First-principles data

1. Ge5SSe3Te in R3m, point defect Sn_Ge (next to 3 S), 1 out of 20: HSE06 substitutional energy -0.5 eV
2. Au2YSi2 in I4/mmm, point defect Al_Si, 1 out of 10: PET-MAD-S 1.6 (machine-learned potential) substitutional energy -0.4 eV